RPBE on r2SCAN geometries run on MoP (molybdenum phosphide) (P6̄m2), Zr diffusion by exchange with a vacancy, Mo-site substitutional–vacancy pair, vacancy also on the Mo site (remark: not checked against measurements; a structure wasn't relaxed in its final electronic state; activation energies built on it missed their lab check) finished: migration barrier within the (001) plane = 3.85 eV, upper bound on the migration barrier for three-dimensional diffusion = 5.08 eV, highest transition-state energy among the impurity hops, referenced to the ground-state impurity–vacancy complex = 2.87 eV
r2SCAN meta-GGA run on NiSi (nickel monosilicide) (Pnma), Ir diffusion by exchange with a vacancy, at a Ni lattice site with a paired Ni vacancy, cell axes ordered b < a < c (remark: not checked against measurements; activation energies built on it missed their lab check) finished: energy barrier for migration parallel to [100] = 3.06 eV, upper bound on the migration barrier for three-dimensional diffusion = 3.13 eV, highest transition-state energy among the impurity hops, referenced to the ground-state impurity–vacancy complex = 3.06 eV
optB86b-vdW on r2SCAN geometries run on RhSi (rhodium silicide) (Pnma), La diffusion by exchange with a vacancy, at a Si lattice site with a paired Si vacancy, cell axes ordered b < a < c (remark: not checked against measurements; activation energies built on it missed their lab check) finished: energy barrier for migration parallel to [010] = 2.17 eV, upper bound on the migration barrier for three-dimensional diffusion = 2.84 eV, highest transition-state energy among the impurity hops, referenced to the ground-state impurity–vacancy complex = 2.17 eV
r2SCAN meta-GGA run on ZrC (zirconium carbide) (Fm3̄m), Ti interstitial migration (remark: not checked against measurements) finished: E_m (3D) = 1.87 eV, highest saddle-point energy along the Ti diffusion path relative to bulk Ti = 7.76 eV
DFT (PBEsol) run on diffusion of the Ru self-interstitial along the coincidence interface of RuAl(110) with O-terminated α-quartz SiO2(0001), domain-matched at 10:6 surface unit cells, 0° twist, SiO₂ carrying strains of 1.1% and -1% (remark: the same calculation in r2SCAN missed its lab check; an idealized interface; the defect's lowest form includes an antisite, and might come apart; a path might leave an antisite behind; not relaxed in its magnetic state; the interface was relaxed in a higher electronic state) finished: migration activation energy E_a,m parallel to [001] = 2.58 eV, migration activation energy E_a,m parallel to [11̄0] = 2.58 eV, excess migration barrier over bulk for the easiest direction = 2.51 eV, migration barrier in the easiest direction minus the bulk's, plus the segregation energy = -2.18 eV
DFT (PBEsol) run on diffusion of the interstitial F along the Σ7 (321)[-111] symmetric tilt grain boundary in CsCl-type RuAl (remark: not checked against measurements; some host atoms leave their sites in the lowest form) finished: migration activation energy E_a,m parallel to [1̄11] = 0.73 eV, migration activation energy E_a,m parallel to [14̄5] = 2.11 eV, excess migration barrier over bulk for the easiest direction = 0.61 eV, migration barrier in the easiest direction minus the bulk's, plus the segregation energy = -1.58 eV
RPBE on r2SCAN geometries run on TiC (Fm-3m), Y migration by the vacancy mechanism, on Ti's site, paired with a vacancy of Ti (remark: not checked against measurements; an upper bound; a lower path may be missing; activation energies built on it missed their lab check) finished: E_m (3D) = 5.21 eV, highest transition-state energy among the impurity hops, referenced to the ground-state impurity–vacancy complex = 5.21 eV
RPBE run on diffusion of the pair of substitutional S and a vacancy on Si sites along the coincidence interface of tetragonal MoSi2(110) with N-terminated WC-type TaN(0001), domain-matched at 4:9 surface unit cells, 0.1° twist, TaN carrying strains of 2.8% and 2.5% (remark: the same calculation in r2SCAN missed its lab check; an idealized interface) finished: migration activation energy E_a,m parallel to [1̄11] = 2.15 eV, E_m (in-plane, ⊥ [1̄11]) = 2.15 eV, excess migration barrier over bulk for the easiest direction = 1.10 eV, migration barrier in the easiest direction minus the bulk's, plus the segregation energy = -0.17 eV
optB86b-vdW on r2SCAN geometries run on Ta₄N₃ (I4/mmm), Ag interstitial migration, vacancy-ordered rock-salt structure (remark: not checked against measurements) finished: migration barrier within the (001) plane = 4.20 eV, upper bound on the migration barrier for three-dimensional diffusion = 4.84 eV, highest saddle-point energy along the Ag diffusion path relative to bulk Ag = 10.63 eV
optB86b-vdW on r2SCAN geometries run on NbC (niobium monocarbide) (Fm3̄m), Be diffusion by exchange with a vacancy, C-site substitutional–vacancy pair, vacancy also on the C site (remark: not checked against measurements; sensitive to the numerical settings; activation energies built on it missed their lab check) finished: E_m (3D) = 2.36 eV, highest transition-state energy among the impurity hops, referenced to the ground-state impurity–vacancy complex = 2.18 eV
r2SCAN meta-GGA run on diffusion of the Mo self-interstitial along the coincidence interface of tetragonal MoSi2(110) with Ti-terminated TiN(111), domain-matched at 4:9 surface unit cells, 0.1° twist, TiN carrying strains of 0.9% and 0.6% (remark: this method missed its lab check; an idealized interface; may depend on the cell's width; the defect's lowest form includes an antisite, and might come apart; a path might leave an antisite behind) finished: migration activation energy E_a,m parallel to [1̄11] = 2.18 eV, E_m (in-plane, ⊥ [1̄11]) = 2.18 eV, excess migration barrier over bulk for the easiest direction = 0.79 eV, migration barrier in the easiest direction minus the bulk's, plus the segregation energy = -2.05 eV
r2SCAN meta-GGA run on NbN (niobium nitride) (P6̄m2), Cd interstitial migration (remark: not checked against measurements; a lower, disordered structure isn't counted) finished: migration barrier within the (001) plane = 2.09 eV, E_m (3D) = 2.71 eV, highest saddle-point energy along the Cd diffusion path relative to bulk Cd = 16.05 eV, energy cost of the true interstitial over the most stable form, where it replaces a host atom on its site = 1.00 eV, interstitial migration energy E_m along a path that never takes a substitutional site = 1.71 eV